* monoclinic Sr7Co16RhO32 in No. 6: r2SCAN+U density 5.87 g/cc
* orthorhombic Ni2PdGe2 in No. 63: r2SCAN density 8.41 g/cc, cohesion energy 4.46 eV per atom, N(EF) 0.267 per eV per atom